According to r²SCAN+SOC, Y$_2$SiSe [I4$_1$/amd] (remark: doubtful: it includes the strain energy of another functional's geometry) has a ΔE$_f$ of -1.5 eV/atom.
According to DFT-r2SCAN, a neutral calcium-on-barium antisite defect in BaCa$_3$Pd [Pm$\bar{3}$m] (35-atom simulation cell, with respect to the elemental phases) has an E$_f$ of 0.0 eV.